cesium lead bromide [Cmcm], (100) facet, thickness t = 8.9 Å | DFT (PBEsol) | ionization energy: 5.60 eV; vs expt.: CsPbBr3 (orthorhombic perovskite, Pnma): ionisation energy = 5.3 eV (polycrystalline film, measured in air, photoelectron spectroscopy in air)
orthorhombic calcium metaplumbate, (100) facet, thickness t = 8.9 Å | DFT-LDA | ionization energy: 6.29 eV
InGaBP₃ [Cm], (010) facet, thickness t = 9.1 Å | MS1 | ionization energy: 5.47 eV
CuSbSe [Pnma], (010) surface, 6.1 Å film | TASK | ionization energy: 4.77 eV
Ag2PdO2 [C2/m], (110) surface, 5.6 Å film | DFT-LDA | ionization energy: 5.75 eV
nickel disulfide, Pt substituting for Ni (PtNi) in a sheet, 1 out of 8 | hybrid DFT (HSE06) | ionization energy: 6.30 eV
BaMgSnAs₂ [Cmc2₁], (100) facet, thickness t = 4.5 Å | DFT (r2SCAN) | ionization energy: 3.59 eV
KLiS, (100) film, about 13 Å thick | HISS+SOC | ionization energy: 4.96 eV
SnTaO₃ [C2], (100) facet, thickness t = 10.3 Å | hybrid DFT (HSE06) | ionization energy: 5.97 eV
scrutinyite (lead dioxide), (010) facet, thickness t = 5.9 Å | HSE12s | ionization energy: 8.79 eV
In₄GaAs₄Sb [Cm], (010) facet, thickness t = 4.3 Å | DFT (r2SCAN) | ionization energy: 5.27 eV
barium thioaluminate [I422], (100) facet, thickness t = 7.7 Å | HSEsol+SOC | ionization energy: 7.02 eV
Rb₂Ni₃S₄ [Fmmm], (110) facet, thickness t = 5.0 Å | HISS | ionization energy: 3.36 eV
Cs₂AgRhF₆ [Fm3̄m], (110) facet, thickness t = 12.4 Å | DFT (PBEsol) | ionization energy: 4.97 eV
calcium peroxide [Pna2₁], (010) facet, thickness t = 7.2 Å | N12-SX | ionization energy: 5.14 eV
ordered GeSe₀.₅Te₀.₅ [R3m], atomically thin sheet, 1-layer slab | rev-vdW-DF2 (remark: doubtful) | ionization energy: 4.25 eV
zinc tungstate [P2₁/c], (010) facet, thickness t = 11.7 Å | WC | ionization energy: 7.23 eV
GeBiTe3 [P-31m], sheet, 3 layers | DFT-LDA | ionization energy: 5.20 eV
wolframite-type scandium tantalate, (110) facet, thickness t = 11.0 Å | DFT (r2SCAN) | ionization energy: 6.74 eV
SrMg₂As₂ [P3̄m1], (112̄0) facet, thickness t = 13.2 Å | DFT (r2SCAN) | ionization energy: 4.42 eV
CaCuBi, (110)-oriented slab, ~9 Å thick, outermost Ca replaced by Mg | DFT-LDA | ionization energy: 4.02 eV
ordered Hg₀.₇₅Zn₀.₂₅Te [R3m], (112̄0) facet, thickness t = 6.8 Å | N12 | ionization energy: 4.77 eV
Pb₄SnS₅ [I4/m], (110) facet, thickness t = 13.1 Å | DFT (PBEsol) | ionization energy: 4.26 eV
BiAlTe₃ [P2₁/m], (010) facet, thickness t = 16.6 Å | DFT-LDA | ionization energy: 5.35 eV